Computed values

substrate-free HfO2 film with a thickness of 4 cation layers, cut parallel to the (111) plane of the polar Pca21 crystal, polar axis ∥ c, H2O adsorbed on both sides (4 per side per 45 Å² cell), the positive side losing 1 H⁺ per cell to the negative side by r2SCAN+rVV10 (remark: not checked against measurements) → average metal–oxygen bond distance for O bonded to 3 cations at the positively poled surface 2.12 Å, mean Bader charge of 3-coordinate oxygen at the positively polarised face -1.32 e, average metal–oxygen bond distance for O bonded to 4 cations at the positively poled surface 2.16 Å, mean Bader charge of 4-coordinate oxygen at the positively polarised face -1.33 e, mean metal–OH distance for OH bonded to 1 metal atom at the positive polar face 2.10 Å, Bader charge averaged over OH species bonded to 1 cation at the surface with positive bound charge -0.68 e